Computed values

a Ga dangling bond (backed by three N) with Mg in place of the Ga near the interface of Al2SiO5 on GaN(0001) (distance from interface 1 0.8 Å, within GaN, (0001) Ga-face in contact with Al$_2$SiO$_5$) was studied in HISS (remark: one site in one model; a hybrid's energy for a metal is a doubtful reference; not checked against measurements), where its passivation reaction energy (negative if exothermic) exchanging atoms with hcp Mg and α-Ga (Fermi level at mid-gap of GaN) equals -0.85 eV.